DFT results

PBEsol run on LiBi (P4/mmm, tetragonal) finished: heat of formation = -0.40 eV atom⁻¹